tetragonal Ca-Pd-Sn compound Ca2PdSn [No. 123] / PBEsol / modulus of rigidity (Hill average) 25.15 GPa / isotropic Young's modulus in the Voigt–Reuss–Hill (VRH) scheme 64.59 GPa / stiffness matrix element C11 74.97 GPa / stiffness matrix element C12 31.58 GPa / stiffness matrix element C13 39.18 GPa / stiffness matrix element C33 79.99 GPa
orthorhombic CuPt2Ru3Sc3Zr3 [No. 44] / PET-OMat-S (machine-learned potential) / modulus of rigidity (Hill average) 44.70 GPa / isotropic Young's modulus in the Voigt–Reuss–Hill (VRH) scheme 121.7 GPa / frequency of the highest optical mode at Γ in the computed cell 263.3 cm⁻¹ / ΔH_mix relative to ScZrRuPt (F-43m) and ScZrRuCu (F-43m) -7.789 meV per atom / VRH Poisson's ratio 0.362 / longitudinal wave velocity of the polycrystalline aggregate 4.733 km s⁻¹